Task: estimate the HSE06 on r2SCAN geometries result for an O atom (bonded to 2 In, 1 Ga and 1 Zn at 1.86 to 2.22 Å) in amorphous In-Ga-Zn oxide (In:Ga:Zn = 3:1:1) (defect-free, quenched sample 6) (remark: such values missed their lab check; a learned potential made the glass).
Answer: quadrupole coupling C_Q of ¹⁷O -2.03 MHz

Task: estimate the r2SCAN+rVV10 result for HNMe2 adsorbed on α-cristobalite SiO2(101) with 4.9 NH2 per nm² (non-dissociative adsorption, θ = 0.61 nm⁻²) (remark: the surface is metastable, as it has a lower form).
Answer: shortest hydrogen bond (N-H···N, from the surface's H to the acceptor) 2.13 Å

Task: estimate the DD-PBE0 on HSE06 geometries result for Os on Zn's site in wurtzite ZnO (P63mc) (charge +1, spin 3/2, about Cs symmetry, nucleus: O with 3 Zn at 2.00 to 2.03 Å and 1 Os at 2.09 Å, 2.09 Å from the atom with the most spin) (remark: the ground state is unsure).
Answer: isotropic ¹⁷O hyperfine coupling a 0.10 MHz, axial ¹⁷O hyperfine coupling b (A∥ = a + 2b) -2.50 MHz, quadrupole coupling eQVzz/h of ¹⁷O -2.96 MHz and net spin on the atom (in its Voronoi cell) 0.049 electrons

Q: What does DFT-r2SCAN give for the N–vacancy complex (N_O–Vac_Sc) in cubic Sc2O3 (charge 0, C1 symmetry, atom: the defect's N, with 1 O and 2 Sc as neighbours)?
A: The single-atom (Einstein) wavenumber (stiffest axis, with all other atoms held) is 1071 cm-1, the single-atom (Einstein) wavenumber (middle axis, with all other atoms held) is 252 cm-1 and the single-atom (Einstein) wavenumber (softest axis, with all other atoms held) is 197 cm-1.

Q: What does PBEsol on r2SCAN+rVV10 geometries give for a (111) CaTiO3/CaHfO3 perovskite SL (stress-free P21/c phase, 1/1 cation-plane repeat, referred to the pseudocubic cell with a ≤ b ≤ c) (remark: not checked against measurements)?
A: The mean Born effective charge of Ti along a is 6.23 e, the mean Born effective charge of Ti along b is 6.28 e, the mean Born effective charge of Ti along c is 6.28 e, the mean Born effective charge of O along a is -2.86 e, the mean Born effective charge of O along b is -2.89 e and the mean Born effective charge of O along c is -2.89 e.

Task: estimate the r2SCAN+rVV10 result for an unsupported 6-cation-layer ZrO2 (101) slab cleaved from the tetragonal P42/nmc phase (indices for (a, b, c) = (3.6, 3.6, 5.2) Å, 2 H2O(ads) per 45 Å² on each side) (remark: not checked against measurements).
Answer: mean bond length in cation layer 1 (counted from the surface, mean of both faces) 2.131 Å, mean bond length in cation layer 2 (counted from the surface, mean of both faces) 2.145 Å and mean bond length in cation layer 3 (counted from the surface, mean of both faces) 2.151 Å

Task: estimate the LC-ωPBE-D3(BJ)/SMD//B3LYP-D4 result for the aqueous cleavage of the Ge-H bond of GeH2(GeH3)-H (a cluster model of germanium) by NH2O⁻ (3 further explicit waters, etchant at 1 mol/L, associative path) (remark: this method missed its lab check).
Answer: Gibbs energy of the reactant complex relative to the separated reactants (25 °C) 25.5 kJ/mol, Gibbs energy of the first transition state relative to the separated reactants (Ge-O forms and H transfer, 25 °C) 93.8 kJ/mol, Gibbs energy of the first intermediate relative to the separated reactants (adduct, 25 °C) 85.9 kJ/mol, Gibbs energy of the second intermediate relative to the separated reactants (with the bond broken and a new group on the center, 25 °C) 116.4 kJ/mol, Gibbs energy of the third transition state relative to the separated reactants (H transfer, 25 °C) 127.2 kJ/mol and Gibbs energy of the product complex relative to the separated reactants (25 °C) 30.9 kJ/mol

Q: What does DFT-HSE06 give for Gd replacing Ga (Gd_Ga) in ordered Ga0.25Al0.75P (P-43m) (ordered alloy, elemental reference states for all atomic chemical potentials) (remark: the guest's 4f shell is frozen; not checked against measurements)?
A: The formation energy with Fermi level in mid gap is -0.28 eV, the most stable charge with Fermi level in mid gap is 0.00 e and the formation energy with Fermi level at valence band top (charge 0) is -0.28 eV.